Simulation summary

| Compound | Space group | Theory | Total magnetic moment per atom [Bohr magnetons per atom] |
|---|---|---|---|
| Hf3ON3 | #221 | r²SCAN | 0.0 |